InN2Y (P-4m2, #115)
functional: GGA-PBE
Debye temperature Θ_D from the average sound velocity: 322.5 K

BaCu2Se2 (I4/mmm), -1.5% biaxial strain in the (001) plane
functional: r²SCAN
average electron effective mass: 0.24 m0

ordered Mg0.5Zn0.5Al2O4 (F-43m, #216)
functional: LAK
remark: doubtful: it includes the strain energy of another functional's geometry
mixing energy relative to MgAl2O4 and ZnAl2O4 in the Fd-3m structure: -1.081 meV atom⁻¹

Nb2AlC MAX phase (P63/mmc), -4.5% biaxial strain in the (10-10) plane
functional: LDA
DOS within ~0.2 eV of E_F: 0.379 states/eV per atom

Ti (Fm-3m), -0.8% biaxial strain in the (111) plane
functional: r²SCAN
phonon contribution to the basal-plane electrical resistivity at 300 K: 38.83 micro-ohm cm
c-axis resistivity due to electron-phonon scattering at 300 K: 38.74 micro-ohm cm
electron-phonon coupling constant λ: 1.135
mean free path of electrons at 300 K: 1.709 nm
experiment: unstrained Ti (P63/mmc): electron–phonon coupling constant = 0.38 (by McMillan's formula, from Tc and Debye temperature, mu* = 0.13); unstrained Ti (hexagonal, P63/mmc): resistivity = 45.4 μΩ cm (single crystal, in the basal plane, 298 K), resistivity = 48 μΩ cm (single crystal, along c, 298 K)

TiNbN (P3m1)
functional: GGA-PBEsol
D_calc: 6.739 g cm⁻³
average nearest-neighbour interatomic distance: 2.104 Å
lattice parameter a: 3.023 Å
unit cell dimension c: 4.818 Å
⟨d_NN⟩ (Nb site, 3-fold coordination): 2.166 Å

cubic BAs (F-43m), -2.4% biaxial strain in the (001) plane
functional: GGA-PBEsol
D_calc: 5.404 g cm⁻³
average nearest-neighbour interatomic distance: 2.046 Å
smallest first-neighbour distance of boron: 2.046 Å
maximum distance from B to its first-shell neighbors: 2.046 Å
strain along the (001) plane normal: 1.257 %
experiment: unstrained BAs (F-43m): density = 5.22 g/cm³

hcp magnesium metal, at 0.5 GPa
functional: LAK
remark: doubtful
DOS within ~0.2 eV of E_F: 0.312 states/eV per atom